When gaseous MoSF3 (name: trifluorosulfidomolybdenum) is calculated with ωB97M-V//ωB97X-D3(BJ), the proportion of Mo 4d character in the vertically ionised molecular orbital is 57 %, the proportion of S 3p character in the vertically ionised molecular orbital is 22 %, the proportion of F 2p character in the vertically ionised molecular orbital is 16 %, the share of the vertical-ionization hole orbital not accounted for by the isolated atoms' occupied shells is 4 % and the root-mean-square orbital radius r_rms of the electron removed by vertical ionization is 1.5 Å. We ran DFT-PBEsol on rocksalt-structured GaN with substitutional Sc at a cation fraction of 29.2% (stress-free, one quasi-random Ga34Sc14N48 cell) (remark: the same calculation in r2SCAN+rVV10 missed its lab check) and found that its energy relative to the wurtzite phase is 385.7 meV per formula unit. We ran rev-vdW-DF2 on CHC adsorbed on Al/Co-terminated CoAl(110) (remark: this method missed its lab check) and found that its reaction energy of formation from gaseous CH4 and gaseous H2 is 2.43 eV. We ran LDA on r²SCAN+rVV10 geometries on a free-standing rutile (P42/mnm) TiO2(001) slab with 10 cation layers (2×2 cell, with 4 × (O replaced by NH) on each face per 84 Å² cell) (remark: not checked against measurements; these methods wrongly put other TiO2 phases below rutile) and found that its energy relative to the bulk rutile (P42/mnm) phase and free NH3 and H2O at 0 K is 608.1 meV per cation. We ran r²SCAN-D4//ωB97X-D3(BJ) on gaseous Ru(EtCp)2 (name: bis(ethylcyclopentadienyl)ruthenium) (remark: not checked against measurements) and found that its adiabatic ionisation energy is 6.79 eV. When RuF3⁺ formation from gas-phase RuF3Cl (e⁻ + RuF3Cl → RuF3⁺ + Cl + 2e⁻) is calculated with ωB97M-V//ωB97X-D3(BJ) (remark: not checked against measurements; a ground state's spin is unsure), the thermochemical threshold Eth(0 K) is 12.92 eV. When a parallel bilayer of MoS2 in AbA AbA stacking (at +1% biaxial strain, sites lettered from the bottom, anions in capitals) is calculated with optB86b-vdW (remark: not checked against measurements; sensitive to the choice of valence shells), the energy difference ΔE with respect to the AbA BcB stacking order is 71.68 meV per unit cell and the perpendicular distance between facing atomic planes of neighbouring layers is 3.639 Å. When an As dangling bond (backed by one As, one Ga and one In) with added H near the interface of Al2O3 on As-terminated In0.5Ga0.5As(001) (0.9 Å into the In0.5Ga0.5As from interface 1, the upper As-terminated (001) face of In0.5Ga0.5As against Al2O3) is calculated with DFT-r2SCAN (remark: one site in one model; a lower structure may be missing; not checked against measurements), the binding energy (positive if bound) relative to interstitial H 9.1 Å into the In0.5Ga0.5As (Fermi level at the VBM of In0.5Ga0.5As) is 1.25 eV, the binding energy (positive if bound) relative to interstitial H 9.1 Å into the In0.5Ga0.5As (Fermi level at mid-gap of In0.5Ga0.5As) is 1.25 eV and the binding energy (positive if bound) relative to interstitial H 9.1 Å into the In0.5Ga0.5As (Fermi level at the CBM of In0.5Ga0.5As) is 1.25 eV. When the aqueous cleavage of the Si-O bond of Si(CH3)2F-OSiH3 (a cluster model of a low-k organosilicate) by H3PO4 (3 further explicit waters, etchant at 1 mol/L, associative path) is calculated with PBE0-D3(BJ)/SMD//B3LYP-D4 (remark: this method missed its lab check), the ΔGRC relative to isolated reactants (T = 25 °C) is 25.0 kJ/mol, the Gibbs free energy change for forming the intermediate adduct from the separated reactants at 25 °C is 78.3 kJ/mol, the ΔG(separated reactants → TS2) for Si–O bond cleavage with 3 transfers of H at 25 °C is 82.4 kJ/mol and the free energy of the product complex with respect to the isolated reactants at 25 °C is 17.3 kJ/mol. We ran DFT-r2SCAN on a Si dangling bond (backed by three C) with added O near the interface of SiO2 on the polar faces of 4H-SiC (0.8 Å into the 4H-SiC from interface 1, the Si face, (0001), of 4H-SiC against SiO2) (remark: one site in one model; one charge is only metastable; a lower structure may be missing; the passivant also bonds to other atoms; the same calculation in HSE06 missed its lab check) and found that its ε(0/-1) − E_VBM, 4H-SiC is -0.02 eV. We ran rev-vdW-DF2 on r²SCAN+rVV10 geometries on the reaction Mg-O + H2O → Mg-OH + H-O of one molecule with one Mg-O bond in MgSiO3 in the amorphous state (at one 1.91 Å bond picked for a low transition state, with the attacked Mg bonded to 5 O, and the leaving O to 1 Si and 2 Mg at angles of 88° and 170° to the bond) (remark: barely checked against measurements; a learned potential made the glass; other bonds change too; probably about 0.2 eV too low, to judge by coupled cluster on molecules; the search is unsure in glasses with a metal; the attacked bond doesn't fully break) and found that its saddle-point energy (isolated molecule + pristine glass taken as zero) is -0.82 eV. We ran LAK with a full core hole on r²SCAN geometries on an O atom (neighbours Ga at 1.97 Å (which has 5 O), Zn at 2.06 Å (5 O), In at 2.11 Å (5 O), In at 2.24 Å (6 O); 2.59 Å from the defect) at an O vacancy (charge 0; the missing O was bonded to 3 In and 1 Zn; nearest metals In at 1.5 Å, Zn at 1.8 Å, In at 2.3 Å, In at 2.9 Å and Zn at 3.3 Å) in amorphous phase of In-Ga-Zn-O with 5:1:6 cation stoichiometry (1 eV broadening, energy scale calibrated to ZnO's measured peak) (remark: not checked against measurements; a learned potential made the glass) and found that its oxygen K-edge photoabsorption cross section at peak 1 of 2 is 1.03 Mb and its peak absorption cross section at the oxygen K edge (2nd peak out of 2) is 0.45 Mb. We ran r²SCAN+rVV10 on a free-standing (100) film of 8 cation layers cut from β (C2/m) Ga2O3 (indexed on a 12.2 × 3.0 × 5.8 Å cell, bare) (remark: not checked against measurements; the k-mesh can miss a band edge) and found that its mean IE of the two faces is 7.34 eV, its electron affinity E_vac − EC (avg. of both sides) is 4.43 eV and its theoretical band-gap energy (counting any surface states) is 2.91 eV. When NbOCl2⁺ formation from gas-phase NbOCl3 (e⁻ + NbOCl3 → NbOCl2⁺ + Cl + 2e⁻) is calculated with r²SCAN-D4//ωB97X-D3(BJ) (remark: not checked against measurements), the thermochemical threshold Eth(0 K) is 13.14 eV. We ran B3LYP-D4/C-PCM with no outer waters on [As(C6H4O2)(OH)4]⁻(aq) (octahedral, singlet, ligand bound by 2 phenolic O; ligand, in any protonation state: catecholate) and found that its O–H bond length for the most positively charged H is 0.970 Å, its zero-point vibrational energy is 376.1 kJ/mol and its number of atoms coordinated to As is 6. We ran DFT-r2SCAN on C on the Si site next to Mg on the Si site (C_Si–Mg_Si) in beta-Si3N4 (space group P6_3/m) (charge -2, C1 symmetry, local vibrational mode: the 2nd highest of 3 found about its light atoms) (remark: further local modes may be missing) and found that its tilt of the defect C atom's oscillation direction away from the c-axis is 60 degrees. When the dissociation of Sc(cyclo[C(CH2)CHCHCHCH])* into Sc* and cyclo[C(CH2)CHCHCHCH]* on the Al/Sc-terminated Al3Sc(111) surface is calculated with rev-vdW-DF2 (remark: this method missed its lab check; a much lower path may exist; DFT didn't follow the whole path), the intrinsic activation energy of the surface step, from the adsorbed reactant is 1.93 eV. When the reaction Al(C2H5)Cl* → Al(C2H5)* + Cl* on Al-terminated γ-TiAl(110) is calculated with harmonic transition-state theory on rev-vdW-DF2 (remark: this method missed its lab check on barriers), the log₁₀ of the forward rate constant kf (s⁻¹) at 200 °C is 10.7, the log₁₀ of the forward rate constant kf (s⁻¹) at 300 °C is 11.0, the log₁₀ of the forward rate constant kf (s⁻¹) at 400 °C is 11.3 and the log10 of the reverse rate constant in s⁻¹ at 300 °C, per site at unit coverages is 12.1. We ran r²SCAN ΔSCF on r²SCAN+rVV10 geometries on a C atom (bonded to 3 H and Al; one of 2 alike) of intact adsorbed AlHMe2 on (OH + H)/Si(100)-(2×1) (one pair per dimer, all OH on one side of the row) (coverage 0.85 per nm²) (remark: not checked against measurements) and found that its core-level C 1s binding-energy shift (relative to C bonded to 3 H and Al in gaseous AlHMe2) is -2.33 eV, its initial-state part of the C 1s shift (relative to C bonded to 3 H and Al in gaseous AlHMe2) is -0.86 eV and its final-state (screening) part of the C 1s shift (relative to C bonded to 3 H and Al in gaseous AlHMe2) is -1.47 eV. When nickel substituting for silicon at the Σ5 (310)[001] symmetric tilt grain boundary in fluorite NiSi2 (substituting for Si 1.8 Å from the boundary plane, one antisite atom per 0.92 nm²) is calculated with DFT-r2SCAN (remark: not checked against measurements), the solute segregation energy, referenced to a substitutional site in bulk NiSi2 (negative values favour segregation) is 0.42 eV. When an N atom (bonded to 2 H and N, and to Si of the surface) of intact adsorbed N2H4 on surface of dried amorphous SiO2, with exposed Si atoms under strain and 1.4 free OH per square nanometre (coverage 0.69 per nm²) is calculated with r²SCAN on r²SCAN+rVV10 geometries (remark: one small patch, and a learned potential made the glass; the surface is metastable, as it has a lower form), the atoms-in-molecules (AIM) charge on N in the ground state is -1.00 e, the Bader charge of N with the core hole (hole charge included) is -1.10 e and the Bader electron gain ΔN of the adsorbate in response to core ionization (overestimates the transferred charge) is 0.15. We ran r²SCAN ΔSCF on C on the S site next to an interstitial H atom (C_S–H_i) in 2H-WS2 (space group P6_3/mmc) (2H polytype, at the measured lattice, charge -1, atom: C with 1 H at 1.09 Å and 3 W at 2.11 Å, part of the defect) (remark: such values missed their lab check) and found that its C 1s core-level shift with respect to C_S in the -2 charge state is 1.18 eV, its initial-state term of ΔEB(C 1s) (reference: C on the S site, defect charge -2) is 0.72 eV and its final-state relaxation contribution to the C 1s BE shift (reference: C on the S sublattice at charge -2) is 0.46 eV. When wz-GaN with a cation-site Fe concentration of 8.33% (stress-free, one quasi-random Ga44Fe4N48 cell) is calculated with r²SCAN+rVV10 (remark: not checked against measurements), the static dielectric constant perpendicular to c at fixed strain is 10.03 and the low-frequency dielectric constant for E ∥ c, clamped cell is 11.11. We ran r²SCAN+rVV10 on one Kr atom in HfO2 in the amorphous state (at one cell's lowest site, centred 2.45 Å from the nearest atom of the undisturbed glass, closest contact Kr to O 2.68 Å, at rest) (remark: a learned potential made the glass) and found that its highest harmonic frequency of the guest (host atoms fixed) is 180 cm^-1, its 2nd highest harmonic frequency of the guest (host atoms fixed) is 130 cm^-1 and its 3rd highest harmonic frequency of the guest (host atoms fixed) is 90 cm^-1.